Computed values

formula; space group; case; method; remark; result
Ta5Ni4P4; P-1; neutral Ta vacancy (11-fold site), 26-atom cell; HSE06; -; density of states within about 0.4 eV of the Fermi level 0.337 states/eV per atom
In2PdRh3Y2; P3m1; neutral Pd interstitial, 32 atoms/cell; HSE06; -; density of states within about 0.4 eV of the Fermi level 0.419 states/eV per atom
NaCl-type cadmium(II) selenide; -; Cd-site Li, dopant: Li, 12.5%; PBEsol; -; density of states within about 0.4 eV of the Fermi level 0.431 states/eV per atom
Al7Ag2Y3; C2/m; -; r²SCAN+rVV10; -; density of states within about 0.4 eV of the Fermi level 0.338 states/eV per atom
Al3CuNb2; P63/mmc; Cu-site Pd, dopant: Pd, 25%; HISS; -; density of states within about 0.4 eV of the Fermi level 0.232 states/eV per atom
MoPt7; I4/mmm; neutral Mo vacancy, 40-atom cell; LDA (VWN); -; density of states within about 0.4 eV of the Fermi level 1.116 states/eV per atom
Al3N2As; P63mc; neutral H interstitial, 48 atoms/cell; EV93; -; density of states within about 0.4 eV of the Fermi level 0.072 states/eV per atom
Ti3MoGa2; P4/mmm; Al substituting for Ga, 1 in 8; HSEsol; -; density of states within about 0.4 eV of the Fermi level 0.402 states/eV per atom
PdHf2Sb3; P-4m2; Pd-site Au, substituted fraction x = 1/4; r²SCAN+SOC; -; density of states within about 0.4 eV of the Fermi level 0.467 states/eV per atom
RuIr2NiAl4; P4mm; Ag substituting for Ir (14-fold site), 1 in 8; r²SCAN; -; density of states within about 0.4 eV of the Fermi level 0.287 states/eV per atom
CuAg2; P3m1; Ag-site Li (site 6 of 6), substituted fraction x = 1/24; HISS; -; density of states within about 0.4 eV of the Fermi level 0.219 states/eV per atom
hexagonal magnesium diboride; -; Mg-site Bi, substituted fraction x = 1/8; r²SCAN; -; density of states within about 0.4 eV of the Fermi level 0.201 states/eV per atom
SnGa3Ag12; P4/mmm; -; r²SCAN+SOC; doubtful: the k-mesh, or the interpolation on it, may be too coarse; density of states within about 0.4 eV of the Fermi level 0.331 states/eV per atom
Zn5AgPt4; P4/mmm; neutral Pt vacancy (site 2 of 2), 40 atoms/cell; r²SCAN; -; density of states within about 0.4 eV of the Fermi level 0.234 states/eV per atom
Co7Zr4Ge6; Im-3m; -; EV93; -; density of states within about 0.4 eV of the Fermi level 0.575 states/eV per atom
Ni3Ca2P4; P-4m2; neutral Ni vacancy (site 2 of 3), 36 atoms/cell; N12; -; density of states within about 0.4 eV of the Fermi level 0.487 states/eV per atom
SnIn2Ag8; C2/m; -; HSE06; -; density of states within about 0.4 eV of the Fermi level 0.239 states/eV per atom
VNb3; Fm-3m; neutral Nb vacancy (next to 8 Nb), 32 atoms/cell; TM; -; density of states within about 0.4 eV of the Fermi level 1.335 states/eV per atom
Z phase (CrTaN); -; -; HSE06; -; density of states within about 0.4 eV of the Fermi level 0.272 states/eV per atom
Ag2Pd9Cr; P4/mmm; Pd-site Cd (site 1 of 4), substituted fraction x = 1/18; r²SCAN; not the ground state; "density of states within about 0.4 eV of the Fermi level 0.919 states/eV per atom; spin polarisation near the Fermi level 26.48 %; largest spin moment on one atom 3.452 μB"
Pd13Sn2; P-1; neutral Pd-on-Sn antisite, 30-atom cell; HSE06; -; density of states within about 0.4 eV of the Fermi level 0.875 states/eV per atom
Heusler AlCo2Nb; -; Co-site Pb, substituted fraction x = 1/16; PBEsol; -; "density of states within about 0.4 eV of the Fermi level 0.666 states/eV per atom; spin polarisation near the Fermi level -18.87 %; net spin moment of the cell 14.16 μB; largest spin moment on one atom 1.002 μB"
Sn3GeSi2; Cm; neutral Ge antisite on the Sn site (next to 1 Ge and 3 Sn), 36 atoms/cell; SG4; -; density of states within about 0.4 eV of the Fermi level 0.093 states/eV per atom
AlSr2BaO; Pmmm; neutral O vacancy, 30 atoms/cell; r²SCAN+rVV10; -; density of states within about 0.4 eV of the Fermi level 0.725 states/eV per atom